## OH-terminated α-cristobalite SiO2(101) with 4.9 OH nm⁻² as single silanols, reaction O-BH2* + NH3 → O-BH(NH2)* + H2 (co-reactant's ligand exchange; following O-H* + BH3 → O-BH2* + H2; the grafted B is bonded to one O of the surface), simulation box cross-sectional area: 1.63 nm2
rev-vdW-DF2//r2SCAN+rVV10 results
remark: not checked against measurements
reactant adsorption energy (negative if bound): -1.28 eV
E(separated products) − E(separated reactants): -1.35 eV
net energy change for adsorption plus surface reaction, starting from separated reactants and excluding product desorption: -1.39 eV
energy cost of releasing the product molecule from the surface into the gas phase: 0.04 eV

## o-hafnium oxide in Pca2_1, lanthanum-carbon pair (LaHf–CO), charge 0, spin 1/2, on the O site with 4 Hf at a mean 2.18 Å, about C1 symmetry, nucleus: O with 1 C at 1.41 Å and 3 Hf at 2.27 to 2.32 Å, 1.41 Å from the atom with the most spin
r2SCAN on HSE06 geometries results
remark: the electron may be partly the host's own
¹⁷O quadrupole coupling constant: -7.32 MHz
net unpaired spin inside the atomic Voronoi polyhedron: 0.128 electrons